TaRuCo2 (P4/mmm), under +3.6% shear between [110] and [001]; r2SCAN meta-GGA; electronic density of states near the Fermi level (within about 0.2 eV) 0.904 states/eV per atom; ⟨v_F⟩ 3.428 10⁵ m/s; strain energy 9.535 meV/atom; shearing stress 6.673 GPa
Sn4SSe2Te (Pm), in the Ge4SSe2Te lattice; rev-vdW-DF2; electronic density of states near the Fermi level (within about 0.2 eV) 0.079 states/eV per atom